First-principles data

transition-state theory on r2SCAN+rVV10 run on bare W(110) surface, reaction [C4H9S]* + HfCp(OMe)3 → OMe* + [C4H9S]Hf(C5H5)(OMe)2 (HfCp(OMe)3 = (cyclopentadienyl)trimethoxohafnium) at a full inhibitor layer of butanethiol (bound by BuSH → C4H9S* + ½ H2; 6.1 per nm²), 1.48 nm² cell, gas at 10 Pa (remark: not checked against measurements; an inhibitor lifts off the surface, over an unknown barrier; from a constrained structure, not a true saddle; with estimated vibrations) finished: log10 of the frequency factor for reaction of the adsorbed molecule in s⁻¹ at 250 °C = 7.1, base-10 logarithm of the unimolecular rate constant from the adsorbed state in s⁻¹ at 250 °C = -57.2
rev-vdW-DF2//r2SCAN+rVV10 run on wurtzite CoO(0001) with 5.7 bridging OH per nm² (a model of cobalt's native oxide), reaction O-H* + MoO2Br2 → O-MoO2Br* + HBr, 1.40 nm² cell (remark: not checked against measurements; other bonds change too; this method nearly closes the oxide's gap) finished: ΔE_rxn (separated reactants → separated products) = -1.13 eV